Relaxed structures from a DFT study of an O vacancy near the interface of amorphous Y2O3 on amorphous SiO2

They can include metastable forms and reference structures, such as a clean host or a free molecule. Learned potentials proposed many of the starting structures, and made any amorphous part.

A reaction's end (H2O129Si35Y40), relaxed in HSE06:
206
Lattice="11 0 0 0 11 0 0 0 24.2653" pbc="T T T"
Si 1.207 5.949 0.184
Y 9.008 6.693 0.37
O 10.341 2.286 0.469
O 10.751 5.308 0.488
Y 7.247 9.636 0.497
Si 4.21 0.871 0.627
O 6.908 7.549 0.673
O 1.247 7.476 0.75
O 8.656 0.272 0.987
O 2.37 5.206 1.026
O 5.569 0.207 1.147
Y 5.08 6.65 1.135
O 5.461 4.545 1.187
O 9.115 8.577 1.403
O 7.886 3.048 1.638
O 3.208 1.614 1.69
O 3.822 8.378 1.654
O 0.717 0.118 1.875
Y 3.699 3.756 2.099
Y 9.986 3.929 2.182
O 8.58 5.791 2.257
Y 7.112 1.101 2.641
O 6.881 9.653 2.66
Y 10.109 9.983 2.749
Y 2.059 7.114 2.833
O 5.506 2.672 3.066
Y 7.63 7.677 3.094
Y 6.877 4.408 3.176
O 5.868 6.426 3.248
Y 1.804 1.124 3.434
O 0.411 2.897 3.489
Y 4.756 9.48 3.534
O 3.308 5.255 3.625
O 0.718 8.684 3.72
O 0.516 5.828 3.834
O 8.844 0.523 3.972
O 8.708 3.767 4.296
O 3.298 10.807 4.334
O 3.376 7.996 4.434
O 9.021 8.733 4.388
O 6.03 0.39 4.463
O 2.907 2.585 4.813
Y 1.673 4.405 5.007
Y 10.455 7.269 5.013
Y 9.958 2.105 5.061
Y 4.999 2.188 5.125
Y 4.58 6.278 5.155
O 6.279 8.314 5.224
O 0.663 0.415 5.261
Y 7.535 10.157 5.282
O 5.963 4.299 5.361
Y 1.961 9.448 5.391
O 0.519 3.054 6.434
O 9.126 6.291 6.406
Y 7.867 4.544 6.54
O 2.912 5.567 6.456
O 0.677 8.041 6.622
Y 2.092 1.501 6.771
O 8.64 2.448 6.862
O 4.291 1.559 7.144
O 6.671 10.484 7.333
O 4.181 8.213 7.389
Y 6.415 7.998 7.492
O 2.159 10.422 7.498
Y 2.312 7.088 7.913
O 6.578 5.877 7.982
Y 0.049 9.949 8.302
Y 7.67 1.147 8.36
Y 10.552 3.186 8.362
Y 9.895 6.717 8.432
O 8.879 8.787 8.395
Y 4.322 10.274 8.379
O 8.96 4.622 8.639
O 0.728 5.279 8.602
O 9.9 0.925 8.765
Y 4.303 2.851 8.867
O 2.127 2.2 8.951
O 0.551 8.091 9.185
O 6.53 2.886 9.287
O 5.884 8.778 9.502
O 4.625 1.034 9.895
Y 7.173 4.938 9.88
O 2.748 6.928 10.209
Y 7.851 9.083 10.339
O 3.229 9.685 10.293
O 0.723 10.621 10.347
O 7.76 0.266 10.412
O 8.537 6.826 10.416
H 10.513 2.86 10.454
Y 1.6 5.163 10.485
O 3.536 4.073 10.678
Y 2.552 0.794 10.805
Y 9.954 0.832 10.999
O 5.409 5.94 11.106
Y 4.562 8.034 11.09
Y 1.308 8.582 11.091
O 10.983 6.442 11.396
Y 6.184 1.529 11.493
O 9.784 9.411 11.617
Si 9.414 6.334 11.703
H 0.526 4.035 11.837
Si 4.603 4.69 11.771
O 8.843 4.809 11.893
O 5.698 3.566 12.049
O 8.298 2.228 12.134
O 0.883 1.589 12.274
O 6.453 9.023 12.367
O 4.144 0.906 12.543
O 3.075 8.337 12.768
Si 0.639 3.033 12.893
Si 8.751 3.526 12.936
O 3.658 5.269 13.027
O 9.007 7.271 12.98
Si 9.583 8.797 13.089
O 10.204 3.221 13.603
O 0.081 8.635 13.718
O 6.246 0.213 13.835
O 1.825 3.644 13.791
Si 6.917 9.683 13.768
O 8.559 9.788 13.853
Si 4.589 0.443 14
O 1.329 6.303 14.004
O 7.809 4.037 14.121
Si 2.458 5.108 14.099
Si 3.474 8.556 14.303
O 4.059 10.028 14.524
Si 0.869 7.67 14.784
O 4.517 7.435 14.861
O 4.143 1.501 15.14
O 6.586 8.887 15.14
O 6.886 6.28 15.209
O 2.172 8.46 15.258
Si 7.388 4.779 15.468
Si 5.934 7.5 15.648
O 2.781 5.052 15.686
O 6.148 3.947 16.063
O 0.184 4.306 16.127
O 10.963 7.492 16.097
O 2.092 2.668 16.502
O 8.636 4.767 16.509
Si 3.411 1.762 16.554
Si 1.738 4.222 16.617
O 9.503 2.29 16.897
Si 9.883 3.859 16.981
O 6.981 1.688 17.242
O 2.872 0.421 17.265
Si 6.002 2.994 17.339
O 5.77 7.462 17.276
O 4.469 2.569 17.46
Si 10.581 7.876 17.617
O 9.072 8.442 17.611
Si 8.47 1.532 17.889
O 4.157 9.329 17.951
O 8.978 0.023 18.082
O 1.751 4.859 18.107
O 6.791 9.696 18.071
Si 5.567 8.676 18.336
O 0.508 8.958 18.391
O 10.277 4.077 18.549
O 10.687 6.559 18.503
Si 8.339 9.6 18.459
Si 3.433 10.637 18.544
O 6.447 3.826 18.654
Si 0.383 5.181 18.937
O 4.498 0.609 19.262
O 8.399 2.218 19.359
O 2.36 10.177 19.652
Si 7.213 3.162 19.917
O 5.584 8.437 19.944
Si 1.083 9.227 19.886
O 8.468 9.24 20.043
O 0.748 5.273 20.491
Si 5.007 1.112 20.699
O 6.14 2.255 20.699
O 1.407 7.842 20.678
O 0.03 10.059 20.802
O 7.773 4.324 20.863
O 3.239 5.984 21.028
Si 1.683 6.343 21.26
O 8.354 6.868 21.282
Si 8.28 8.472 21.43
Si 5.459 9.204 21.396
O 5.675 10.814 21.357
O 3.757 1.756 21.482
O 5.85 6.023 21.534
Si 7.403 5.624 21.741
Si 4.373 5.747 22.161
O 6.893 8.848 22.203
O 4.167 8.855 22.184
Si 10.66 10.017 22.383
O 4.425 4.14 22.512
O 9.431 8.905 22.519
Si 3.651 2.728 22.773
O 1.338 6.224 22.823
O 10.136 0.434 23
O 0.966 9.774 23.245
O 7.96 1.874 23.287
O 7.713 5.277 23.283
O 2.213 2.708 23.392
O 4.075 6.601 23.47
O 4.739 2.115 23.902
Y 2.833 8.717 23.884
Si 9.198 1.334 24.113
Y 6.744 3.416 24.074
O 3.235 10.886 24.108
Y 1.163 0.95 24.234
